Crystal & Space group & System & Theory & Remark & Result \\
\hline
L12 NiAu3 & Pm-3m & - & WC & - & ⟨vF⟩ 4.478 10⁵ m/s \\
L12 Pt3Zn & Pm-3m & +2% uniaxial strain along [001] & PBEsol & doubtful & ⟨vF⟩ 4.064 10⁵ m/s \\
LiHg & R3̄m & - & PBE & doubtful & ⟨vF⟩ 10.87 10⁵ m/s \\
NiPd & Pm-3m & at 1.5 GPa & PW91 & - & ⟨vF⟩ 3.051 10⁵ m/s; spin polarisation in the vicinity of the Fermi level -37.17 %; largest local magnetic moment (spin contribution) 0.640 μ_B \\
Ag & Im3̄m & - & PBEsol & - & ⟨vF⟩ 13.62 10⁵ m/s; elastic constant C11 109.5 GPa; elastic constant C12 118.9 GPa; elastic constant C44 71.90 GPa \\
RuSi₂ & Fm3̄m & - & PBEsol & doubtful & ⟨vF⟩ 5.618 10⁵ m/s \\
NaAlOSe & Pmm2 & - & PBE+D3(BJ) & - & ⟨vF⟩ 5.268 10⁵ m/s \\
FePdPt₂ & P4/mmm & fixed FePdNi₂ cell & LDA (VWN) & doubtful & ⟨vF⟩ 3.063 10⁵ m/s \\
V₂MoRu & Fm3̄m & - & LDA (VWN)+SOC & doubtful & ⟨vF⟩ 2.866 10⁵ m/s \\
AuCuSbBi & P3m1 & - & PBEsol & doubtful & ⟨vF⟩ 8.152 10⁵ m/s \\
Heusler Co2FeIn & Fm-3m & - & LDA & - & ⟨vF⟩ 4.916 10⁵ m/s; largest local magnetic moment (spin contribution) 2.914 μ_B \\
fcc Al & - & - & r²SCAN+rVV10 & doubtful & ⟨vF⟩ 15.29 10⁵ m/s \\
Ru3Co & Pmm2 & on the lattice of Ru3Ir & LDA & doubtful & ⟨vF⟩ 3.293 10⁵ m/s \\
TaNbAsP & Imm2 & biaxially strained by +1% in the (100) plane, cell otherwise fixed & PBE & - & ⟨vF⟩ 3.447 10⁵ m/s; elastic strain energy 3.936 meV atom⁻¹; average in-plane stress (tensile positive) 3.917 GPa \\
B2 IrAl & Pm-3m & - & r2SCAN & - & ⟨vF⟩ 4.199 10⁵ m/s; G_VRH 110.6 GPa; VRH Young's modulus 289.7 GPa; elastic constant C11 354.4 GPa; elastic constant C12 204.1 GPa; elastic constant C44 143.2 GPa \\
FeCoPdNi & Pmmm & - & PBEsol & doubtful & ⟨vF⟩ 3.554 10⁵ m/s \\